rev-vdW-DF2 gives a bilayer of α-In2Se3 (fourfold side down) on α-In2Se3 (fourfold side up) in AcBbA AbBcA stacking (at +4% biaxial strain, sites lettered from the bottom, anions in capitals) (remark: not checked against measurements; sensitive to the choice of valence shells) a ΔE_stack vs. AcBbA BcCaB of 117.26 meV per unit cell and a distance from the top atomic plane of the lower layer to the bottom atomic plane of the upper layer of 3.838 angstrom.